Simulation summary

compound	system	theory	remark	static sublimation energy (no vibrations) [kJ/mol]	sublimation enthalpy at 298 K (estimated as the static energy minus 2RT) [kJ/mol]	energy to separate the crystal into unrelaxed molecules [kJ/mol]	energy change of a free molecule on relaxing from its shape in the crystal [kJ/mol]
solid Os(cod)(C7H5F3) (C7H5F3 has SMILES FC(F)(F)c1ccccc1)	P212121 molecular solid, Z(prim) = 4, packing assumed isostructural with the Ru analogue (hypothetical)	rev-vdW-DF2	this method missed its lab check on differences between like compounds; this functional's sublimation energies depend on the pseudopotentials	111.2	106.3	114.3	-3.1